Simulation summary

formula	space group	case	theory	remark	result
CsPdCu5P2	P4/mmm	-	r2SCAN	-	G-modulus 25 GPa; Young's modulus (Y) 65 GPa
Li2Te·2H2O	Cmmm	-	r2SCAN+rVV10	-	bulk modulus B 26 GPa
Al₅Si₁₈C₂₀PN₄	Pm	-	derived from HSE06, and from the study of doping limits (r2SCAN, against HSE06's band edges)	-	energy difference between the n-type and p-type doping limits -0.01 eV
BiIn₁₅Mg₄	P4/mmm	-	r2SCAN+rVV10	-	volumetric mass density 6.84 g/cm3; energy above the lowest-energy combination of other phases 41 meV/atom; E_coh per atom 2.51 eV/atom; DOS at the Fermi level 0.44 per eV per atom
(101̄4) CrTi₂C₃ surface	P6₃/mmc	-	r2SCAN	-	surface energy 2.74 J/m^2
Mg3AsP	P3m1	-	HSE06 with spin-orbit coupling where it matters, at 300 K	-	HSE06 density-of-states hole mass m_dh 0.62 m0
TiSr₂GeO₆	P4/mmm	-	r2SCAN	-	bulk modulus B 193 GPa
Ti₁₂O₂₅	Cm	-	r2SCAN	-	theoretical E_gap 2.60 eV
(110) MoLu₂O₆ surface	C2/c	-	r2SCAN	-	surface energy 0.86 J/m^2
Mo₁₅ErC₈	Cm	-	r2SCAN	4f moments left out	net spin moment 0.00 μB/atom
LiTa3Os4	R-3m	-	r2SCAN	-	volumetric mass density 17.83 g/cm3; energy above the lowest-energy combination of other phases 12 meV/atom; E_coh per atom 7.63 eV/atom; DOS at the Fermi level 0.08 per eV per atom
Mo₂SiB₂	I4̄m2	-	r2SCAN	-	atomic volume 10.7 Å³/atom
CsMgScS3	Cmcm	-	HSE06	-	theoretical E_g^dir 3.54 eV; theoretical band gap including spin-orbit coupling 3.28 eV
SnNa₂Se₂	P2/c	-	r2SCAN	-	volumetric mass density 3.88 g/cm3; energy above the lowest-energy combination of other phases 109 meV/atom; E_coh per atom 2.97 eV/atom
(112) Al₆Os₂Ni₃ surface	Immm	without spin polarization	r2SCAN	-	surface energy 2.10 J/m^2
AlTi₂C	R3̄m	neutral Al monovacancy	r2SCAN	-	change in total cell magnetization due to one vacancy 0.00 Bohr magnetons
NiBF₅	I4̄	-	r2SCAN+U	-	volumetric mass density 3.45 g/cm3; energy above the lowest-energy combination of other phases 12 meV/atom
VHgAgO₄	Pnma	-	r2SCAN	-	bulk modulus B 42 GPa
BiAlSn6O16	C2/m	-	HSE06	-	theoretical E_gap 1.58 eV
BaNa₂O₂	P3̄m1	-	r2SCAN	-	net spin moment 0.00 μB/atom
Ag₂Pd₁₅Ca₃	Cmmm	-	r2SCAN	-	G-modulus 38 GPa; Young's modulus (Y) 104 GPa
GaB₃₁N₃₂	P4̄3m	-	r2SCAN	-	volumetric mass density 3.67 g/cm3; energy above the lowest-energy combination of other phases 108 meV/atom; E_coh per atom 6.69 eV/atom
PtTe	R3̄m	-	r2SCAN+D4	-	volumetric mass density 11.63 g/cm3; energy above the lowest-energy combination of other phases -6 meV/atom; DOS at the Fermi level 0.44 per eV per atom
Ir₂ScY	Fm3̄m	-	r2SCAN	-	volumetric mass density 11.77 g/cm3; energy above the lowest-energy combination of other phases 61 meV/atom; E_coh per atom 6.53 eV/atom; DOS at the Fermi level 0.32 per eV per atom